According to MACE-MPA-0 (machine-learned potential), cubic UNiCu4 in F-43m has a K0 of 128 GPa.
At the SG4 level, orthorhombic BeZn3Se2Te2 in Pmm2 shows a K0 of 60 GPa.
At the MACE-MPA-0 (machine-learned potential) level, cubic ordered NiSi1.5Ge0.5 in Pn-3m shows a K0 of 141 GPa.
At the PET-OMat-S+D3(BJ) (machine-learned potential) level, Al2InGaSe2S2 in P1 (remark: doubtful: it relaxed to a cell whose proportions differ from the given one's by over 8%) shows a K0 of 22 GPa.
According to r²SCAN+D3(BJ), rhombohedral ScSCl in R3m has a K0 of 22 GPa.
According to r²SCAN+D3(BJ), C16H22Br6F2Sb2Sn in P-1 has a K0 of 9 GPa.
At the PET-OMat-S (machine-learned potential) level, cubic HfRuNi4 in F-43m shows a K0 of 199 GPa.
At the PET-OMat-S (machine-learned potential) level, SrPtAl in P213 shows a K0 of 58 GPa.
According to PET-OMat-S (machine-learned potential), Ni2AuAgPb4 in P2/m has a K0 of 63 GPa.
According to r2SCAN, rhombohedral CaP2GeO6 in R-3 (remark: doubtful: the cell's symmetry or starting geometry may have kept it from a lower structure) has a K0 of 68 GPa.
At the PET-OMat-S (machine-learned potential) level, orthorhombic Co5Cu3 in Pmm2 shows a K0 of 175 GPa.
At the PET-OMat-S (machine-learned potential) level, orthorhombic Ni2CuSn in Pmmn shows a K0 of 150 GPa.
At the HSE06 level, orthorhombic MgYAu2 in Amm2 shows a K0 of 76 GPa.
At the PBEsol level, tetragonal Al4BP5 in I-4m2 (same cell size and shape as Ga4BP5) shows a K0 of 104 GPa.
According to MACE-MPA-0 (machine-learned potential), tetragonal Ba5Hf4Se13 in I4/mmm has a K0 of 51 GPa.
At the Stillinger-Weber (force field) level, orthorhombic ordered Cd0.6Hg0.4S in Imm2 shows a K0 of 64 GPa.
According to SevenNet-0 (machine-learned potential), tetragonal Pb2MgSi2O7 in P-421m (same cell size and shape as Ca2MgSi2O7) has a K0 of 100 GPa.
At the rVV10 level, trigonal Sc2CF2 in P-3m1 shows a K0 of 81 GPa.
According to PET-OMat-S (machine-learned potential), hexagonal CrCo5 in P-62m has a K0 of 143 GPa.
According to MACE-MPA-0 (machine-learned potential), tetragonal CoAg2 in I4/mmm has a K0 of 107 GPa.
According to PBEsol, orthorhombic Cr3Ni in Cmmm has a K0 of 271 GPa.
At the PBEsol level, LaCuAuGe2 in I-4m2 shows a K0 of 106 GPa.
According to r2SCAN, rhombohedral ordered NbGa0.5Al1.5 in R-3m has a K0 of 151 GPa.
At the PET-OMAD-S (machine-learned potential) level, tetragonal MgCu2SiSe4 in I-42m shows a K0 of 65 GPa.